Q: What does r2SCAN+rVV10//rev-vdW-DF2 give for CF$_{4}$* → CF$_{3}$* + F* on Ir(100) (remark: the same calculation in rev-vdW-DF2 missed its lab check)?
A: The E$_{TS}$ − E$_{IS}$, with the adsorbed reactant as initial state is 1.98 eV and the apparent activation energy relative to the gas-phase reactant is 1.74 eV.

Q: What does optB88-vdW//rev-vdW-DF2 give for CH$_{3}$OH* → CH$_{2}$OH* + H* on Ru(10$\bar{1}$5) precovered with 0.6 cymene nm⁻² (1.69 nm² cell, cymene: p-cymene) (remark: the same calculation in rev-vdW-DF2 missed its lab check on clean surfaces' barriers; the search may have missed a lower arrangement of the layer)?
A: The E$_{TS}$ − E$_{IS}$, with the adsorbed reactant as initial state is 0.50 eV and the reverse reaction barrier with respect to separately adsorbed products is 1.01 eV.

Task: estimate the optB88-vdW//rev-vdW-DF2 result for the surface reaction CCCHCO_ads → CHCC_ads + CO_ads over Rh(100) (remark: the same calculation in rev-vdW-DF2 missed its lab check).
Answer: E$_{TS}$ − E$_{IS}$, with the adsorbed reactant as initial state 0.53 eV

Task: estimate the optB88-vdW//rev-vdW-DF2 result for the dissociation of adsorbed HCHO into adsorbed HCO and H on Mo(110) with 2.3 preadsorbed Cp ligands per nm² (slab cell with a surface area of 1.75 nm²) (remark: the same calculation in rev-vdW-DF2 missed its lab check on clean surfaces' barriers).
Answer: E$_{TS}$ − E$_{IS}$, with the adsorbed reactant as initial state 0.39 eV and reverse reaction barrier with respect to separately adsorbed products 0.75 eV